DFT results

r²SCAN+rVV10 predicts that a vacuum-separated HfO2 (110) slab containing 6 cation planes and constructed from the tetragonal structure (space group P42/nmc) (indexed with a = 3.6 Å, b = 3.6 Å, c = 5.2 Å, clean (1×2) slab, symmetry fixed) (remark: the same calculation in HSE06 missed its lab check; keeps its phase only while its symmetry is held; the k-mesh can miss a band edge) has an ionisation energy from the bulk band edge (mean of both faces) of 8.57 eV.
r²SCAN+rVV10 predicts that a free-standing (111) slab of nonpolar orthorhombic (Pbcn) ZrO2 with 5 cation layers (hkl in the 5.0 × 5.6 × 5.2 Å cell setting, NH-for-O substitution at 2 per 48 Å² on each face) (remark: not checked against measurements; the Pbcn crystal isn't quite a minimum; it may have no barrier to the lower form; sensitive to the arrangement of H; only metastable; the k-mesh can miss a band edge) has an ionization energy averaged over both surfaces of 5.84 eV, a mean electron affinity of the two faces of 2.49 eV and a calculated bandgap energy (counting any surface states) of 3.36 eV.
one-shot HSE06 on r²SCAN+rVV10 orbitals and geometries predicts that a freestanding anatase (I41/amd) TiO2 (100) slab with 8 cation layers (pristine surfaces, 2D lattice optimized, areas of the initial as-cut cell) (remark: this method missed its lab check; the k-mesh can miss a band edge) has an ionisation energy from the bulk band edge (mean of both faces) of 8.06 eV.
one-shot HSE06 on r²SCAN+rVV10 orbitals and geometries predicts that a free-standing (010) film of 6 cation layers cut from polar orthorhombic (Pca21) Hf0.5Zr0.5O2 (polar axis c, Hf and Zr in alternate planes, with 2 NH3 taken up on each face per 27 Å² cell) (remark: this method missed its lab check; sensitive to the arrangement of H; the k-mesh can miss a band edge) has an ionisation energy from the bulk band edge (mean of both faces) of 5.27 eV.
r²SCAN+rVV10 gives an unsupported 3-cation-layer slab model of the (01-12) surface of α-Al2O3 (corundum, R-3c) (indices in the a, b, c = 4.8, 4.8, 13.0 Å setting, adsorbate-free) (remark: the same calculation in HSE06 missed its lab check; the k-mesh can miss a band edge) an IE from the bulk valence band edge (higher-E_vac face) of 8.96 eV and an ionisation energy from the bulk band edge (face with the lower vacuum level) of 7.09 eV.